## NiSi (space group Pnma), free-standing 0.77 nm thick (100) film, 12 atomic layers, both faces Si-terminated and cut 0.87 Å above the next Ni layer, with 5.4 Cl atoms/nm² adsorbed in an ordered layer on the top face, 300 K, current along [010]
PBEsol on rescaled r²SCAN geometries results
remark: not checked against measurements
ballistic electrical conductance per unit width with a rigid -0.2 eV shift of the Fermi level: 6.38 G₀/nm
ballistic electrical conductance per unit width with a rigid -0.1 eV shift of the Fermi level: 5.75 G₀/nm
ballistic electrical conductance per unit width with a rigid +0.1 eV shift of the Fermi level: 5.78 G₀/nm
ballistic electrical conductance per unit width with a rigid +0.2 eV shift of the Fermi level: 4.78 G₀/nm